compound & symmetry & case & functional & remark & result \\
\hline
HfZrGe & P-62m & - & rVV10 & - & electronic DOS in a window of about ±0.4 eV centered on the Fermi energy 0.647 states/eV per atom \\
Zr4AsN2S & P-6m2 & - & PBEsol & - & lowest zone-center optical phonon frequency (negative if imaginary) 107.4 cm⁻¹ \\
(100)-oriented BaMg$_{2}$AgZn surface & I4mm & film 4.6 angstroms in thickness & r2SCAN & doubtful & electronic DOS in a window of about ±0.2 eV centered on the Fermi energy 0.575 states/eV per atom \\
Ga4N2PAs & Pm & Zn substituting for Ga (site 1 of 4), 1 in 16 & r2SCAN & - & a-axis length 5.964 Å; unit-cell parameter b 3.512 Å; lattice parameter c 6.103 Å; mean distance between the dopant and the closest atom 1.971 Å; relative change in volume per atom -0.970 % \\